rVV10 predicts that Ga2SeTe2 (space group R-3m) has a mean atomic volume of 26.4 Å³ per atom.
PET-MAD-S 1.6 (machine-learned potential) gives SiGe (space group Pmm2) a direction-averaged lattice contribution to the thermal conductivity at 300 K of 59.04 W m⁻¹ K⁻¹ and a directionally averaged lattice thermal conductivity at 300 K without isotope scattering of 68.15 W m⁻¹ K⁻¹.
DFT (LDA) gives NiSe (space group R-3m) an average DOS within approximately ±0.2 eV of the Fermi level of 0.749 states/eV per atom and an average Fermi velocity of 4.122 10⁵ m/s.
SevenNet-0+D3(BJ) (machine-learned potential) gives BeMn3S4 (space group Cm) (remark: doubtful) a K<sub>0</sub> of 11 GPa.
DFT (PBEsol) gives TiHf<sub>3</sub>CN<sub>3</sub> (space group Amm2) a mean atomic volume of 11.2 Å³ per atom.
hybrid DFT (HSE06) gives Al<sub>2</sub>Cu<sub>2</sub>NiIrAg<sub>2</sub> (space group P-4m2) (remark: doubtful: it includes the strain energy of another functional's geometry) an E<sub>form</sub> of -0.15 eV/atom.
r²SCAN+D4 gives Cs<sub>5</sub>F<sub>4</sub>I (space group C2/m) a lowest optical phonon frequency at Γ (imaginary shown as negative) of 28.29 cm-1, a mean electronic dielectric constant ε<sub>∞</sub> of 2.400 and an orientationally averaged refractive index in the long-wavelength limit of 1.549.
HISS predicts that Mo<sub>2</sub>TaSi<sub>6</sub> (space group C222) has a calculated bandgap of 0.00 eV.
DFT (PBEsol) predicts that Au<sub>3</sub>FrS<sub>2</sub> (space group P-3m1) has a Debye temperature (elastic) of 85.48 K.
r²SCAN+SOC predicts that In7SnPb (space group P312) has an average DOS within approximately ±0.4 eV of the Fermi level of 0.445 states/eV per atom and a ΔE<sub>mix</sub> vs. P-31m In<sub>7</sub>Sn<sub>2</sub> and P-31m In<sub>7</sub>Pb<sub>2</sub> of 2.061 meV atom⁻¹.
MACE-MPA-0 (machine-learned potential) gives CdLaMg<sub>4</sub> (space group P4/mmm) (remark: without LO-TO splitting) a highest Γ-point phonon frequency of 193 cm-1.
DFT (LDA) predicts that SnPb2O6 (space group C2/m) (remark: doubtful: it includes the strain energy of another functional's geometry) has an E<sub>form</sub> of -1.42 eV/atom.
SevenNet-0 (machine-learned potential) predicts that KAgTe (space group P63/mmc) has a C<sub>44</sub> of 6.74 GPa, a Poisson's ratio ν<sub>H</sub> in the Hill approximation of 0.295, a polycrystalline longitudinal sound velocity of 2.684 km s⁻¹, a transverse acoustic velocity v<sub>T</sub> in polycrystalline form of 1.446 km s⁻¹ and a Debye temperature (elastic) of 149.0 K.
DFT (LDA) gives AgCu<sub>3</sub>Ni (space group Cm) an average DOS within approximately ±0.4 eV of the Fermi level of 0.517 states/eV per atom.
PET-OMat-S (machine-learned potential) gives ferroelectric LiNbO3 (space group R3c) (-0.5% biaxial strain in the (11-20) plane) an E(ε) − E(0) of 0.424 meV atom⁻¹ and an average in-plane stress (tensile positive) of -1.181 GPa.
DFT (PBEsol) predicts that BeCd3Se4 (space group I-42m) has an electron effective mass of 0.10 m0.
rVV10 predicts that BiNiTe (space group P3m1) has a mean atomic volume of 25.0 Å³ per atom.
DFT (r2SCAN) gives Al5N4Sb (space group I-4m2) a mass per unit volume of 3.840 g cm⁻³, a mean distance to the closest neighbouring atom of 2.013 Å, a cell length a of 3.100 Å, a unit-cell parameter c of 28.14 Å and a ⟨d<sub>NN</sub>⟩ (Sb site, 4-fold coordination) of 3.096 Å.
HSE06+D3(BJ) predicts that Al<sub>2</sub>InSe<sub>3</sub> (space group C2/m) (same cell size and shape as InAl<sub>2</sub>Te<sub>3</sub>) has a lowest optical phonon frequency at Γ (imaginary shown as negative) of 47.42 cm-1.
DFT (PBEsol) gives BaHBrCl (space group Pm) a mean atomic volume of 25.8 Å³ per atom.
evGW@r²SCAN gives scandium aluminate (space group Pmc2<sub>1</sub>) (same cell size and shape as YAlO<sub>3</sub>) a calculated bandgap of 6.94 eV.
hybrid DFT (HSE06) gives ZnHgMgSSe<sub>2</sub> (space group Cc) a ΔE<sub>mix</sub> vs. Imm2 Mg<sub>2</sub>ZnSSe<sub>2</sub> and Imm2 Hg<sub>2</sub>ZnSSe<sub>2</sub> of 0.762 meV atom⁻¹.
DFT (r2SCAN) gives AlSc<sub>5</sub>YN<sub>7</sub> (space group R3m) (ε_[1-100] = -3%, uniaxial) an E(ε) − E(0) of 12.06 meV atom⁻¹ and a uniaxial stress (tension positive) of -11.51 GPa.
AM05 predicts that SnSi<sub>5</sub>N<sub>8</sub> (space group Pm) has a mean electronic dielectric constant ε<sub>∞</sub> of 4.544 and an orientationally averaged refractive index in the long-wavelength limit of 2.132.
DFT (r2SCAN) gives CuRuHfSi<sub>2</sub> (space group I-4m2) ((001) plane strained biaxially by +0.75%) a strain perpendicular to the (001) plane of -0.772 %.
PET-OMat-S (machine-learned potential) predicts that Na3Ba3AsSb2 (space group P-62m) has a mean atomic volume of 34.6 Å³ per atom.
MACE-MPA-0 (machine-learned potential) gives Mg<sub>2</sub>HgCd<sub>2</sub>S<sub>5</sub> (space group R3m) a K<sub>0</sub> of 51 GPa.
hybrid DFT (HSE06) predicts that Ag<sub>2</sub>Sr<sub>2</sub>PAs (space group P-6m2) (under 4 GPa) has a calculated bandgap of 0.81 eV.
DFT (r2SCAN) predicts that LaGeS (space group P4/nmm) has a ρλ product along [001] of 196.3 10⁻¹⁶ Ω m².
HISS predicts that TiV<sub>2</sub>S<sub>5</sub>Te (space group P3m1) has a magnetic moment of 0.24 μB/atom.
DFT (r2SCAN) predicts that Ca5SeS3Te (space group Cm) (on the lattice of Sr5SeS3Te) has a mean distance to the closest neighbouring atom of 2.971 Å and a ⟨d<sub>NN</sub>⟩ (Ca site, 6-fold coordination) of 3.119 Å.
DFT (LDA) gives MgBaTe<sub>2</sub> (space group Cmcm) an electron effective mass of 0.36 m0.